First-principles data

| Compound | Method | Ionisation energy by G0W0 [eV] | Electron affinity by G0W0 [eV] |
|---|---|---|---|
| calcite-type aluminum orthoborate(101̄4) | G₀W₀@r2SCAN, with the vacuum from r2SCAN | 10.24 | 0.81 |